Computed values

Q: What does PBE+D3(BJ) give for Sn₂S₃Se (No. 156) ((0001) biaxial strain, ε = -3.6%) (remark: doubtful: the gap is so narrow that the bands may be inverted)?
A: The mean electron mass is 0.32 electron masses.

Task: estimate the PBEsol result for GaSBr (No. 59) (remark: doubtful).
Answer: mean electron mass 0.64 electron masses